Calculated properties

compound & symmetry & method & calculated band gap [eV] \\
\hline
lanthanum tin antimonide LaSn2Sb & P4/mmm & HSE06 hybrid DFT & 0.00 \\
CsCN (cesium cyanide) & Pmmn & DFT-LDA & 4.42 \\